hybrid DFT (HSE06) run on cobalt aluminum oxide (CoAl3O6) (P2) finished: computed direct band gap = 4.45 eV
hybrid DFT (HSE06) run on ordered K1.75Na0.25Sn2O3 (R3) finished: magnetic moment per atom = 0.0 Bohr magnetons per atom